[r2SCAN+rVV10] C54 TiSi2(001)/bilayer-graphene coincidence interface with Ni at a substitutional Si site, substituting on the most open Si site, one solute atom per 0.59 nm², matched at 1:4 surface cells, rotated by 0.1°, graphene strained by -2.8% and -3.4%, with a the shortest axis and c the longest (remark: not checked against measurements; an idealized interface, with no sites tried inside the graphene; the solute relaxes over 1 Å off that site): energy of the segregated solute minus that of the solute on a substitutional site in bulk TiSi2 = -1.29 eV